Simulation summary

Q: What does RPBE give for grain boundary diffusion of B along the Σ5 (210)[001] symmetric tilt grain boundary in fcc Ir (remark: the same calculation in r2SCAN missed its lab check)?
A: The solute segregation energy from the preferred site in bulk iridium (negative for binding) is -1.68 eV.